Task: estimate the DFT (r2SCAN) result for Cs5AuCl4 (I4/mmm, No. 139) (on the lattice of Cs5AuBr4).
Answer: calculated band gap 3.11 eV

Q: What does DFT (r2SCAN) give for cadmium(II) selenide (R3m, No. 160)?
A: The calculated band gap is 1.06 eV.
When CdSe (phase not stated) is measured, the band gap is 1.7 eV (bulk macrocrystals).

Task: estimate the DD-PBE0 result for Rb2AsF5 (I4mm, No. 107).
Answer: calculated band gap 9.25 eV

Q: What does DFT (r2SCAN) give for Pd6Au2Mg3Cd (I4mm, No. 107) (on the lattice of Pd6Au2Zn3Cd)?
A: The calculated band gap is 0.00 eV.

Task: estimate the hybrid DFT (HSE06) result for Ga4Se3S5 (P1, No. 1) (+1.2% biaxial strain in the (001) plane).
Answer: calculated band gap 1.90 eV

Task: estimate the hybrid DFT (HSE06) result for LaPt2Zn3 (P6/mmm, No. 191).
Answer: calculated band gap 0.00 eV

Q: What does B3PW91 give for Al2AsBi (R3m)?
A: The calculated band gap is 0.75 eV.

Q: What does DFT (PBEsol) give for barium fluosilicate (R-3m, No. 166)?
A: The calculated band gap is 7.64 eV.